Calculated properties

| Formula | Symmetry | System | Method | Remark | Specific surface energy [J m-2] | lab value |
|---|---|---|---|---|---|---|
| Sr₂SbBr (1 1 0) surface | I4₁/amd, no. 141 | d_slab = 9.2 Å | DFT (PBEsol) | - | 0.62 | - |
| ZnSe (zinc selenide) | P4₂/mnm, no. 136 | (1 0 0) surface plane, d_slab = 10.3 Å | DFT (PBEsol) | - | 0.26 | ZnSe (F-43m): surface energy = 0.6 J/m² ((110) face, fracture energy, fracture experiments) |
| Mn3Fe2Co2 | R3m | (11-20) surface, 3.6 Å film | MACE-MPA-0 (machine-learned potential) | - | 2.40 | - |
| MoCo₈ (0 0 1) surface | I4/mmm, no. 139 | d_slab = 3.5 Å | DFT (PBEsol) | - | 3.04 | - |
| TiNi5 | Cmmm | (010) surface, 15.8 Å film | EAM (force field) | - | 1.84 | - |
| Ca3PbH2 | Cmcm | (110) surface, 6.9 Å film | DFT (PBEsol) | - | 0.82 | - |
| TaRh₂ (0 0 1) surface | Cmcm, no. 63 | d_slab = 9.7 Å | r2SCAN+D3(BJ)-ATM+SOC | - | 2.93 | - |
| Au3Al2 | R-3m | (10-11) surface, 10.5 Å film | hybrid DFT (HSE06) | doubtful: it includes the strain energy of another functional's geometry | 0.89 | - |
| Ni5CuAl4 | P4/mmm | (110) surface, 8.1 Å film | HSEsol | doubtful: it includes the strain energy of another functional's geometry | 1.94 | - |
| CdSnO₃ (cadmium metastannate) | P2₁/m, no. 11 | (0 1 0) surface plane, d_slab = 11.4 Å | DFT (r2SCAN) | - | 1.21 | - |
| Pd₅Ni (1 1 0) surface | P4/mmm, no. 123 | d_slab = 3.8 Å | HISS | doubtful: it includes the strain energy of another functional's geometry | 1.46 | - |
| Hf2TiNbN4 | I-4m2 | (100) surface, 6.6 Å film | DFT (PBEsol) | - | 1.59 | - |
| PdNi (0 0 1) surface | C2/m, no. 12 | d_slab = 8.6 Å | DFT (PBEsol) | - | 2.06 | - |
| IrB | Cmcm | (100) surface, 6.0 Å film | DFT (PBEsol) | - | 2.65 | - |
| CsRbTlSb (0 1 0) surface | Imm2, no. 44 | d_slab = 6.2 Å | hybrid DFT (HSE06) | - | 0.11 | - |
| CaCu₂O₃ (1 0 0) surface | Pmmn, no. 59 | d_slab = 4.1 Å | DFT (PBEsol) | - | 0.82 | - |
| CsTiSeS₂ (1 1 0) surface | P1̄, no. 2 | d_slab = 13.7 Å | SCAN+rVV10 | doubtful: it includes the strain energy of another functional's geometry | 0.73 | - |
| MnFe₇ (1 0 0) surface | I4/mmm, no. 139 | d_slab = 9.9 Å | BEEF-vdW | doubtful: it includes the strain energy of another functional's geometry | 2.57 | - |
| Fe4ZnGa | C2/m | (010) surface, 8.1 Å film | optB88-vdW | doubtful: it includes the strain energy of another functional's geometry | 2.35 | - |
| WPd₃ (1 0 0) surface | Pmmn, no. 59 | d_slab = 6.8 Å | MS-PBEl | doubtful: it includes the strain energy of another functional's geometry | 2.01 | - |
| KICl₂ (potassium dichloroiodate) | P6₃/mmc, no. 194 | (112̄0) surface plane, d_slab = 12.5 Å | DFT (PBEsol) | - | 0.09 | - |
| HfTa2NbN4 | P3m1 | (11-20) surface, 6.0 Å film | hybrid DFT (HSE06) | doubtful: it includes the strain energy of another functional's geometry | 2.67 | - |
| Heusler TiNi₂Al (1 1 0) surface | - | d_slab = 6.2 Å | DFT (PBEsol) | - | 2.02 | - |
| MgZrPtPd | F-43m | (110) surface, 6.9 Å film | rMS-RPBEl | doubtful: it includes the strain energy of another functional's geometry | 1.36 | - |
| WCrB₂ (1 0 0) surface | I4₁md, no. 109 | d_slab = 7.5 Å | SevenNet-l3i5 (machine-learned potential) | - | 3.44 | - |
| Ca₂PtAs₂ (1 1 0) surface | C2/m, no. 12 | d_slab = 7.9 Å | DFT (r2SCAN) | - | 0.98 | - |
| Mg₂InBi (1 0 0) surface | Pmmn, no. 59 | d_slab = 8.0 Å | DFT (LDA) | doubtful: it includes the strain energy of another functional's geometry | 0.42 | - |
| PbZrO₃ (lead zirconate) | P2₁/c, no. 14 | (0 1 0) surface plane, d_slab = 11.1 Å | DFT (r2SCAN) | - | 0.88 | - |
| TaNbCrFe (1 1 0) surface | P4mm, no. 99 | d_slab = 8.6 Å | DFT (PBEsol) | - | 2.84 | - |
| AgMnBr3 | C2/m | (110) surface, 11.5 Å film | HISS | doubtful: it includes the strain energy of another functional's geometry | 0.13 | - |
| SrNi2Ga2 | P4/nmm | (100) surface, 8.4 Å film | SevenNet-l3i5 (machine-learned potential) | - | 0.69 | - |
| CaBi (1 1 0) surface | P4/mmm, no. 123 | d_slab = 13.1 Å | r2SCAN+D3(BJ) | - | 0.60 | - |